When a neutral indium-on-phosphorus antisite defect (site 3 of 3) in ordered InP0.5As0.5 (Pm, No. 6) (24-atom host supercell) is calculated with PBE+D3(BJ), the calculated HOMO-LUMO gap is 0.000 eV.

We ran LDA on a NaMoO2(11-20) slab (R-3m, No. 166) (7.1 Å thick layer) and found that its work function Φ is 2.91 eV.